DFT results

crystal	case	functional	remark	result
W(110) (clean surface)	C atom (bonded to H and 2 C, and to W of the surface; C-C 1.43 to 1.46 Å, C-surface W 2.52 Å; one of 3 alike) of intact adsorbed benzene, coverage 0.88 per nm²	RPBE ΔSCF on r2SCAN+rVV10 geometries	not checked against measurements	core-level C 1s binding-energy shift (relative to C bonded to H and 2 C in gaseous C6H6, after adding the adsorbate-free surface's work function) -1.03 eV
anatase titanium dioxide	Va$_\text{Ti}$–Va$_\text{O}$ pair, charge -1, spin 1/2, about Cs symmetry, nucleus: O with 3 Ti at 1.93 to 2.00 Å, 2.66 Å from the atom with the most spin, mean of 2 alike	r2SCAN on HSE06 geometries	this charge is never the stable one; in a test radical the isotropic part was over 25% off the all-electron value	isotropic ¹⁷O hyperfine coupling a -13.4 MHz; axial ¹⁷O hyperfine coupling b (A∥ = a + 2b) -8.81 MHz
wurtzite AlN with Yb on 4.17% of the cation sites	stress-free, one quasi-random Al46Yb2N48 cell, uniform polarization reversal through the layered hexagonal structure	r2SCAN+rVV10	4f levels left out	volume per cation site (at the transition state) 20.06 Å³; c/a ratio (at the transition state) 1.296; theoretical band gap (at the transition state) 3.70 eV
elementary step CH$_{3}$C(CH$_{2}$)N* → CH$_{2}$C(CH$_{2}$)N* + H* at the Ni/Si-terminated (111) surface of NiSi	-	harmonic transition-state theory on optB88-vdW//rev-vdW-DF2	the same calculation in rev-vdW-DF2 missed its lab check on barriers; the surface itself rearranges	log10 of the backward rate constant in s⁻¹ (300 °C, per site at unit coverages) 1.1